At the r2SCAN meta-GGA level, Si substituting for Mo at the coincidence interface of tetragonal MoSi2(110) with Ti-terminated TiN(111) (substituting on the most compressed Mo site, one antisite atom per 0.71 nm², matched at 4:9 surface cells, rotated by 0.1°, TiN strained by 0.9% and 0.6%) (remark: not checked against measurements; an idealized interface, with no sites tried inside the TiN) shows a bulk-to-segregation-site energy difference for the solute, substitutional in bulk MoSi2 as reference (negative = exothermic segregation) of -0.31 eV.

According to r2SCAN meta-GGA, Mn-for-Mo substitution at the (211) twin boundary in C11b MoSi2 (solute on the Mo site 1.6 Å away from the interface plane, boundary area of 0.85 nm² per solute atom) (remark: not checked against measurements) has a bulk-to-segregation-site energy difference for the solute, substitutional in bulk MoSi2 as reference (negative = exothermic segregation) of -0.51 eV.

According to r2SCAN meta-GGA, sulfur substituted on an Mo site at the coincidence interface of tetragonal MoSi2(110) with ruthenium(0001) (most compressed Mo site substituted, 1.24 nm² of interface per solute atom, supercell of 7:19 surface unit cells, rotated 4.2°, strain on Ru 1.6% and 1.3%) (remark: not checked against measurements; an idealized interface, with no sites tried inside the Ru) has a bulk-to-segregation-site energy difference for the solute, substitutional in bulk MoSi2 as reference (negative = exothermic segregation) of -2.53 eV.

According to DFT (PBEsol), sulfur substituted on an Si site at the coincidence interface of tetragonal MoSi2(110) with Si-terminated 3C-polytype SiC(111) (interfacial solute density of one atom per 0.71 nm², 4:9 surface cells in coincidence at 0.1°, SiC side strained by -2% and -2.3%) (remark: not checked against measurements; an idealized interface, with no sites tried inside the SiC) has a min E_seg vs. substitutional solute in bulk MoSi2 (E_seg < 0: segregation favored) of -1.73 eV.